{"formula": "amorphous GeS2", "case": "one NH3 molecule, at one cell's bottleneck, centred 2.59 Å from the nearest atom of the undisturbed glass, closest contact H to S 2.41 Å", "xc": "transition-state theory on r2SCAN+rVV10", "remark": "not checked against measurements; a learned potential made the glass; one of the path's saddles is unconfirmed, so the barrier may be too low; a lower path may be missing; uncertain by an order of magnitude or more; a real film may be far more permeable", "log10 permeability coefficient (mol m⁻¹ s⁻¹ Pa⁻¹) for that cell at 200 °C, dilute gas": -16.3, "log10 permeability coefficient (mol m⁻¹ s⁻¹ Pa⁻¹) for that cell at 400 °C, dilute gas": -15.8}
{"formula": "Ge(100)-(2×1), with one H on each dimer atom", "case": "etch step (*Ge)2(*GeH)GeCl + H2O(g) → (*Ge)2GeCl(OH) + *GeH2 (H2O breaking the Ge-Ge dimer bond), 1.28 nm² cell", "xc": "r2SCAN+rVV10", "remark": "so low a frequency is only rough", "lower-bound value of the transition structure's imaginary frequency [cm^-1]": 135}
{"formula": "Tb:ZrO2 in the antipolar Pbca phase, 18.8 cation% Tb, with compensating V_O on 4.69% of O sites", "case": "relaxed lattice parameters and positions (zero stress), one Zr26Tb6O61 SQS, no configurational averaging", "xc": "GGA-PBEsol", "remark": "not checked against measurements; the antipolar phase is strongly distorted; a more distorted form of the stress-free antipolar phase is lower; 4f levels left out", "calculated E_gap (counting any defect levels) [eV]": 3.44}
{"formula": "amorphous In-Ga-Zn-O (In:Ga:Zn = 10:1:1)", "case": "O atom (bonded to 4 In; 3.55 Å from the defect) at two interstitial H from a split H2 (charge 0; as one H on metal and a hydroxyl; the metals nearest to either H are In at 1.9 Å, In at 2.0 Å, In at 2.5 Å, In at 2.6 Å and In at 2.7 Å)", "xc": "HSE06 on r2SCAN geometries", "remark": "such values missed their lab check; a learned potential made the glass", "¹⁷O quadrupolar coupling constant C_Q [MHz]": 1.84}
{"formula": "abstraction SiCl(CH3)3(g) + GeH3(g) → Si(CH3)3(g) + GeH3Cl(g)", "xc": "ωB97M-V//ωB97X-D3(BJ)", "ΔHr(T = 298 K) [kJ/mol]": 95.4, "reaction Gibbs free energy (T = 100 °C, p = 1 bar) [kJ/mol]": 92.2, "reaction Gibbs free energy (T = 200 °C, p = 1 bar) [kJ/mol]": 91.4, "reaction Gibbs free energy (T = 300 °C, p = 1 bar) [kJ/mol]": 90.7, "reaction Gibbs free energy (T = 400 °C, p = 1 bar) [kJ/mol]": 90.1}
{"formula": "Ta2Si", "sg": "I4/mcm, tetragonal", "case": "free-standing [110] nanowire (d = 0.84 nm), longitudinal transport at 300 K, one 30-atom Ta20Si10 unit per period, from projections onto atom-centered spheres", "xc": "r²SCAN", "remark": "partly reconstructed from the ideal cut; magnetic here, unlike the bulk, perhaps spuriously; very sensitive to the Fermi level; another spin state competes", "relative contribution of under-coordinated atoms to the ballistic conductance [%]": 92.0}
{"formula": "CdTe (F-43m) with Na on 3.12% of the Cd sites (4.5×10²⁰ cm⁻³)", "case": "periodic array of neutral dopants, at the undoped r2SCAN+rVV10 lattice, no spin-orbit coupling", "xc": "r²SCAN", "remark": "not checked against measurements", "hole–dopant coupling strength (RMS matrix element × cell volume, Δk = 0.48 Å⁻¹, 0.18 eV from the VBM) [eV Å³]": 43}
{"formula": "2H-MoSe2", "sg": "P63/mmc", "case": "Pd on Mo's site, in the growth that favours it most, with chemical potentials relative to the elements of -0.55 eV for Pd and -1.84 eV for Mo", "xc": "r2SCAN+rVV10 with HSE06 band edges", "remark": "the defect may not keep this charge in a larger cell; not checked against measurements", "defect formation energy ΔHD,q (q = -3, EF = EV) [eV]": 6.41}
{"formula": "Si vacancy near the SiO2/4H-SiC(11-20) interface", "case": "d = 0.7 Å into 4H-SiC (interface 2), bonds to 3 C + 1 O", "xc": "HSE", "remark": "one site in one model; the defect moves or rebonds away from this site; includes a wider rearrangement of the stack; not converged with the cell's size; this method missed its lab check", "E_opt(+2 → +1) above EV of 4H-SiC [eV]": 1.84, "structural relaxation energy after vertical charging, q = +2 to q = +1 [eV]": 0.60, "E_opt(+1 → +2) above EV of 4H-SiC [eV]": 0.54, "structural relaxation energy after vertical charging, q = +1 to q = +2 [eV]": 0.69, "1D configuration coordinate offset ΔQ, charge states +2/+1 [amu^½ Å]": 1.3}
{"formula": "the reaction Sc(Me-amd)Cp2* → Sc(Me-amd)(Cp)* + (Cp)* on Sc/Si-terminated ScSi(010) (axes c < a < b)", "case": "Me-amd: N,N'-dimethylacetamidinate", "xc": "harmonic transition-state theory on optB88-vdW//rev-vdW-DF2", "remark": "the same calculation in rev-vdW-DF2 missed its lab check on barriers; an adsorbate's ring lies on the surface, and has nearly left its metal", "log10(kf/s⁻¹) at 200 °C": 12.7, "log10(kf/s⁻¹) at 300 °C": 12.8, "log10(kf/s⁻¹) at 400 °C": 12.9}
{"formula": "hydroxyl-covered (0001) face of alpha-Al2O3 bearing 15.3 bridged OH groups per square nanometre", "case": "surface Al atom (bonded to 5 O; 1.4 Å below the adsorbate-free surface's top heavy atom; one of 2 alike) beside reacted TaBr5 (turned into Br5HOTa (with OH from the slab, with no bond to the surface)), surface coverage 0.73 nm⁻²", "xc": "PBEsol ΔSCF on r2SCAN+rVV10 geometries", "remark": "its lab check passed, but had no case like this; other products may be lower", "ΔBE(Al 2p3/2) vs. the substrate peak [eV]": 0.42}
{"formula": "baddeleyite-type HfO2", "case": "(F_O–La_Hf) defect complex, charge-state-specific ground-state geometry", "xc": "HSE", "remark": "not checked against measurements", "formation energy change ΔE_form at the VBM for defect charge -2 and a -1.5% hydrostatic change in cell volume [meV]": 301, "formation energy change ΔE_form at the VBM for defect charge -2 and a +1.5% hydrostatic change in cell volume [meV]": -259, "formation energy at -2% (001) biaxial strain relative to the unstrained crystal, charge state -2, Fermi level at the valence band maximum [meV]": 465, "ΔE^f (q = -2, EF = Ev, σ ∥ [100], ε = -1%) [meV]": 97, "ΔE^f (q = -2, EF = Ev, σ ∥ [100], ε = +1%) [meV]": -98}
{"formula": "O-site N near the a-Al2O3/a-In3GaZn2O8 interface", "case": "at a depth of 5.3 Å in amorphous Al2O3 from interface 1, 4-fold coordinated by Al", "xc": "HSE", "remark": "one site in one model; this method missed its lab check", "effective U for charge state 0 [eV]": 0.52}
{"formula": "a-SiO2 with 4.1 surface OH sites per nm²", "case": "band of the bend of OH bonded to Si (mixed with the antisymmetric Si-O stretch of OH bonded to Si; the 3rd highest in wavenumber of 3 such; one mode per cell) at the reacting site after the step (O)2Hf(NEtMe)2* + H2O → (O)2Hf(NEtMe)(OH)* + HNEtMe (earlier: Hf(NEtMe)4 binds at O-H and loses NEtMe as HNEtMe, then the grafted group loses NEtMe as HNEtMe to another O-H), A_cell = 1.5 nm²", "xc": "r2SCAN+rVV10", "remark": "such values missed their lab check in r2SCAN+rVV10; one small patch, and a learned potential made the glass; the product may have lower forms", "harmonic frequency [cm^-1]": 833, "harmonic frequency ω of the deuterated analog (D for H) [cm^-1]": 615}
{"formula": "bare GaN(10-10) surface", "case": "ordered monolayer of the carboxylic acid C11H5F17O2 (R-COOH → RCOO* + H*, R = 1H,1H,2H,2H-perfluorodecyl, H* on a surface anion), 2.03 molecules/nm², 1 per cell", "xc": "r2SCAN+rVV10 on rev-vdW-DF2 geometries", "remark": "not checked against measurements", "monolayer formation energy per molecule from the uncoated substrate and the vapor (negative values favorable) [eV]": -4.56}
{"formula": "H at an interstitial site in amorphous In-Hf oxide (In:Hf = 5:1 at. ratio)", "case": "mean value over samples", "xc": "HSE06 + transition-state theory with r2SCAN prefactors", "remark": "a learned potential made the glass; the activation energy is too high, to judge by measurements on In-Ga-Zn oxides", "Ea of defect diffusion in charge state +1, 100–400 °C [eV]": 1.25}